DFT results

| Compound | System | Method | Remark | Surface binding energy of the solute relative to an interstitial site in bulk Ru, negative for binding, at the most stable site on either fracture surface [eV] |
|---|---|---|---|---|
| B at the Σ7 (0001) twist grain boundary in hcp Ru | one solute atom per 1.33 nm² | DFT (r2SCAN) | not checked against measurements | -1.16 |